Calculated properties

| crystal | symmetry | theory | result |
|---|---|---|---|
| AlBa₂O₆Ru | #166 | r²SCAN | average QTAIM charge of Ba 1.61 e; average QTAIM charge of Al 2.58 e; average QTAIM charge of Ru 2.01 e; average QTAIM charge of O -1.30 e |
| C₉H₁₃CuIN₉S₃ | #2 | r2SCAN+rVV10 | average QTAIM charge of Cu 0.64 e; average QTAIM charge of C 0.74 e; average QTAIM charge of N -0.97 e; average QTAIM charge of H 0.14 e; average QTAIM charge of S 0.10 e; average QTAIM charge of I -0.67 e |
| F₆HfNi | #225 | r2SCAN+U | average QTAIM charge of Ni 1.57 e; average QTAIM charge of Hf 2.94 e; average QTAIM charge of F -0.75 e |
| AcTeCl | P4/nmm | r2SCAN+rVV10 | average QTAIM charge of Ac 2.05 e; average QTAIM charge of Te -1.24 e; average QTAIM charge of Cl -0.80 e |